gamma-InSe (R3m), electrons by r2SCAN + spin-orbit coupling => Seebeck coefficient (1e+18 cm⁻³ doping, 600 K) -318 μV/K, Seebeck coefficient (1e+19 cm⁻³ doping, 600 K) -143 μV/K, Seebeck coefficient (1e+20 cm⁻³ doping, 600 K) -52 μV/K
triclinic lithium copper tungsten oxide Li₂CuW₂O₈ (No. 2), at a temperature of 600 K by DFT (r2SCAN) => phonon thermal conductivity (κ_ph) 2.6 W m-1 K-1, lattice thermal conductivity κ_l in the absence of isotopic disorder 2.6 W m-1 K-1, lattice contribution to the thermal conductivity with 100 nm grains 2.2 W m-1 K-1, lattice thermal diffusivity 0.73 mm²/s, C_V 3.54 MJ/(m³ K), heat-capacity-weighted anharmonic linewidth-to-frequency ratio in percent 5.9
MnP-type RhSi by r2SCAN + spin-orbit coupling (remark: The undoped crystal's own electrons and holes change the coefficient by 10 μV/K or more up to 10²¹ per cm³ at 300 K, up to 10²¹ at 600 K and up to 10²¹ at 900 K, and the second set's often at heavier doping and lower temperature too. Those values, of which some even have their sign reversed, hang on the overlap, and on giving electrons and holes the same relaxation time. HSE06 gives these bands no gap) => Seebeck coefficient S (undoped, DOS scattering, 300 K) -11 μV/K, Seebeck coefficient S (undoped, DOS scattering, 600 K) -24 μV/K, Seebeck coefficient S (undoped, DOS scattering, 900 K) -36 μV/K
monoclinic Mg₂Si₅N₈ (No. 9), at a temperature of 300 K by DFT (r2SCAN) => frequency at 50% cumulative lattice thermal conductivity for 100 nm grains 114 1/cm, frequency at 90% cumulative lattice thermal conductivity for 100 nm grains 448 1/cm
triclinic (O₂)PdF₅ (No. 1) by r2SCAN+rVV10 => cell volume per atom 13 A^3/atom
Ca4Al6O13 (I-43m) by DFT (r2SCAN) (remark: without LO-TO splitting) => maximum zone-center phonon frequency (no LO-TO splitting) 868 1/cm
monoclinic AgCrP₂S₆ (No. 13) by r2SCAN+rVV10 => Δa/a_0 in percent at a ΔV/V_0 of 1% 0.69, percentage b-axis strain at 1% volumetric strain 0.12, Δc/c (%) per 1% ΔV/V 0.16
cubic Mg(NO₃)₂ (No. 205), n-type conduction by HSE06 + spin-orbit coupling (remark: The electrons are so heavy that they may hop rather than move in bands, which the calculation assumes) => Seebeck coefficient (1e+18 cm⁻³ doping, 900 K) -898 μV/K, Seebeck coefficient (1e+19 cm⁻³ doping, 900 K) -700 μV/K, Seebeck coefficient (1e+20 cm⁻³ doping, 900 K) -501 μV/K, Seebeck coefficient (1e+21 cm⁻³ doping, 900 K) -302 μV/K
Mn5SiB2 (I4/mcm), B 1s core level, reference: ZrB2, in space group 191 by DFT (r2SCAN) => E_B referred to the Fermi level 187.53 eV, core-level shift -0.37 eV, initial-state contribution to the core-level shift -0.12 eV, screening contribution to the core-level shift -0.25 eV
half-Heusler TmAuSn, n-type conduction by r2SCAN + spin-orbit coupling (remark: The undoped crystal's own electrons and holes change the coefficient by 10 μV/K or more up to 10²⁰ per cm³ at 300 K, up to 10²⁰ at 600 K and up to 10²⁰ at 900 K, and the second set's often at heavier doping and lower temperature too. Those values hang on the overlap, and on giving electrons and holes the same relaxation time. r2SCAN can close a real gap. In the DFT code and without spin-orbit coupling, HSE06 gives these bands a gap of 0.19 eV) => Seebeck coefficient (1e+18 cm⁻³ doping, 900 K) -40 μV/K, Seebeck coefficient (1e+19 cm⁻³ doping, 900 K) -45 μV/K, Seebeck coefficient (1e+20 cm⁻³ doping, 900 K) -83 μV/K, Seebeck coefficient (1e+21 cm⁻³ doping, 900 K) -94 μV/K
Hf₂AlN MAX phase by DFT (r2SCAN) => one-dimensional rms displacement of Hf atoms at 298 K 0.053 Å, one-dimensional rms displacement of Al atoms at 298 K 0.088 Å, one-dimensional rms displacement of N atoms at 298 K 0.062 Å
triclinic YSc₃(BO₃)₄ (No. 2) by DFT (r2SCAN) (remark: without LO-TO splitting) => maximum zone-center phonon frequency (no LO-TO splitting) 1344 1/cm
Ba2NbN3 (C2/c), electrons by HSE06 + spin-orbit coupling => Seebeck coefficient (1e+18 cm⁻³ doping, 900 K) -664 μV/K, Seebeck coefficient (1e+19 cm⁻³ doping, 900 K) -466 μV/K, Seebeck coefficient (1e+20 cm⁻³ doping, 900 K) -273 μV/K, Seebeck coefficient (1e+21 cm⁻³ doping, 900 K) -121 μV/K
C2H9NO6P2 (P-1), holes by HSE06 + spin-orbit coupling => Seebeck coefficient (1e+18 cm⁻³ doping, 300 K) 674 μV/K, Seebeck coefficient (1e+19 cm⁻³ doping, 300 K) 476 μV/K, Seebeck coefficient (1e+20 cm⁻³ doping, 300 K) 280 μV/K, Seebeck coefficient (1e+21 cm⁻³ doping, 300 K) 105 μV/K
PtSe2O5 (C2/c), at 600 K by r2SCAN+rVV10 => grain-interior phonon thermal conductivity parallel to a at 100 nm grain size 1.0 W m-1 K-1, κ_L along b in a single 100 nm grain 1.5 W m-1 K-1, κ_L ∥ c (within one 100 nm grain) 2.3 W m-1 K-1
monoclinic Sr₄TeSe₃ (No. 13) by r2SCAN+rVV10 => c_v at 298 K 0.272 J/(g K)
wurtzite CdO by HSE06 + spin-orbit coupling => relaxation-time-normalized electrical conductivity of the undoped crystal at 600 K 0.00014 ×10¹⁸ per Ω m s, relaxation-time-normalized electrical conductivity of the undoped crystal at 900 K 0.0092 ×10¹⁸ per Ω m s
monoclinic strontium gallium phosphide Sr₃Ga₂P₄ (No. 15), holes by HSE06 + spin-orbit coupling => (PF/τ)_max (300 K) 3.1 ×10¹⁰ W/(m K² s), (PF/τ)_max (600 K) 8.3 ×10¹⁰ W/(m K² s), (PF/τ)_max (900 K) 15 ×10¹⁰ W/(m K² s)
monoclinic yttrium vanadium oxide YVO₃ (No. 15) by r2SCAN+U => average vibrational frequency of the yttrium atoms 175 1/cm, average vibrational frequency of the vanadium atoms 308 1/cm, average vibrational frequency of the oxygen atoms 418 1/cm
monoclinic lithium niobium oxide LiNb₃O₈ (No. 14) by DFT (r2SCAN) => frequency of the strongest Raman-active phonon 536 1/cm, strongest Raman peak area as % of total spectral area 12, scattering efficiency of the strongest Raman line 500 ×10⁻⁹ per cm per sr, Raman efficiency summed over all modes 4100 ×10⁻⁹ per cm per sr, average electronic contribution to the dielectric constant 5.16
tetragonal yttrium iron oxide YFeO₄ (No. 141), at a temperature of 300 K by r2SCAN+U => median MFP of heat-carrying phonons 21 nm, thermal-conductivity-weighted median phonon group velocity 3.1 km/s, median phonon lifetime (heat-carrying modes) 5.8 ps
monoclinic Ca₂MnSbO₆ (No. 11), at a temperature of 300 K by r2SCAN+U => median MFP of heat-carrying phonons 32 nm, thermal-conductivity-weighted median phonon group velocity 3.7 km/s, median phonon lifetime (heat-carrying modes) 7.4 ps
Ho3Mn3Ga2Si (P-62m) by DFT (r2SCAN) => average on-site force constant of Ho 111 N/m, average on-site force constant of Mn 83 N/m, average on-site force constant of Ga 105 N/m, average on-site force constant of Si 112 N/m
ZnInAlTe3Se (P1) by r2SCAN+rVV10 and r2SCAN => electron Fröhlich coupling constant 0.528, electron-polaron binding energy E_b 13 meV, polaron-renormalized electron effective mass 0.45 m0, Frohlich coupling strength for holes 0.600, polaron binding energy E_p (holes) 15 meV, ⟨ħω_LO⟩ 26 meV
trigonal rubidium lithium chromium oxide RbLiCrO₄ (No. 159) by DFT (r2SCAN) => clamped-ion dielectric permittivity ε(∞) 2.69, ionic dielectric constant ε_ion 3.00, n 1.64, birefringence magnitude 0.010, reflectance R (hν < E_g) 0.059, α_e 9.85 Å³ per formula unit
LaOsGe3 (I4mm) by PBEsol + spin-orbit coupling => unscreened plasma frequency 3.6 eV, rms Fermi velocity √⟨v_F²⟩ 0.49 ×10⁶ m/s, sum of the spin-up and spin-down DOS at the Fermi energy 0.41 per eV per atom, dimensionless electron–phonon coupling (EPC) strength λ 0.37, λ_tr 0.37, λ_tr-weighted median phonon energy 14 meV
HgCdO2 (C2/m) by DFT (r2SCAN) (remark: without LO-TO splitting) => maximum zone-center phonon frequency (no LO-TO splitting) 640 1/cm
monoclinic yttrium cobalt chromium oxide Y₂CoCrO₆ (No. 14) by r2SCAN+U (remark: without LO-TO splitting) => maximum zone-center phonon frequency (no LO-TO splitting) 663 1/cm
monoclinic TlBaAsS₄ (No. 11), at a temperature of 300 K by r2SCAN+rVV10 => lattice contribution to the thermal conductivity parallel to a 0.41 W m-1 K-1, lattice thermal conductivity along the b axis 0.60 W m-1 K-1, κ_L,c 0.44 W m-1 K-1
Ag5BS4 (Pmmn), at 300 K by DFT (r2SCAN) => grain-interior phonon thermal conductivity parallel to a at 100 nm grain size 0.81 W m-1 K-1, κ_L along b in a single 100 nm grain 0.56 W m-1 K-1, κ_L ∥ c (within one 100 nm grain) 0.55 W m-1 K-1
Ga4V2O9 (P-3c1), at 600 K by r2SCAN+U => phonon thermal conductivity (κ_ph) 3.4 W m-1 K-1, lattice thermal conductivity κ_l in the absence of isotopic disorder 3.4 W m-1 K-1, lattice contribution to the thermal conductivity with 100 nm grains 3.0 W m-1 K-1, lattice thermal diffusivity 0.86 mm²/s, C_V 3.88 MJ/(m³ K), heat-capacity-weighted anharmonic linewidth-to-frequency ratio in percent 6.5
orthorhombic Ca₂(PO₄)Cl (No. 57), at a temperature of 600 K by DFT (r2SCAN) => cubic anharmonicity of the forces at classical thermal amplitudes as a percentage of the harmonic term 20, four-phonon percentage of the total scattering rate of heat-carrying phonons 20, coherence contribution to lattice thermal conductivity in percent 37